rock-salt scandium monobismuthide, neutral V(Bi), Bi-rich | r2SCAN+rVV10 | unrelaxed formation energy: 3.24 eV | change of net moment: 0.0 μB
chalcopyrite copper aluminium ditelluride, neutral V(Te), Te-rich | r2SCAN+rVV10 | unrelaxed formation energy: 4.29 eV | change of net moment: 0.0 μB
C11b Ti₂Pd, neutral V(Pd), Pd-rich | r2SCAN | unrelaxed formation energy: 2.50 eV | change of net moment: 0.0 μB
Y3TaO7 (C2221), neutral Ta vacancy, Ta-rich | r2SCAN | unrelaxed formation energy: 19.45 eV | change of net moment: 3 μB